Computed values

* Mg₂Zn₂Se₃S in C2, No. 5: DFT (PBEsol) static relative permittivity 8.5
* Ba₂AuP in Fm3̄m, No. 225, ε_biax = +1.5% in the (111) plane: r2SCAN meta-GGA static relative permittivity 34.1
* NaLiNb2O6 in R3: r2SCAN meta-GGA static relative permittivity 18.7
* Ba₂Sr₂AsBiO in Imm2, No. 44: DFT (PBEsol) (remark: doubtful) static relative permittivity 28.6
* GePtS3Se in C2/m: DFT (PBEsol) (remark: doubtful) static relative permittivity 15.5
* BaSrAuP in F4̄3m, No. 216: DFT (PBEsol) (remark: doubtful) static relative permittivity 38.8
* BaSr₂Tl₃S₃Cl₃ in Cm, No. 8, ε_biax = -2% in the (001) plane: DFT (PBEsol) static relative permittivity 10.2
* InMoO4F in C2/m, +3% uniaxial strain along [001], other dimensions held: DFT (PBEsol) static relative permittivity 6.1
* Na₄AuIBrCl in P2/m, No. 10, under uniaxial strain of +1.6% in the [001] direction: DFT (PBEsol) static relative permittivity 7.9
* calcium titanate (CaTiO₃) in R3̄, No. 148: r2SCAN meta-GGA static relative permittivity 18.1 [measured: CaTiO3 (perovskite, Pnma): static permittivity 165 (298 K)]
* RbCuS in I4/mmm, started as I-4m2: r²SCAN+D4 static relative permittivity 5.8
* LiZrIrPb in F4̄3m, No. 216: DFT (PBEsol) static relative permittivity 30.2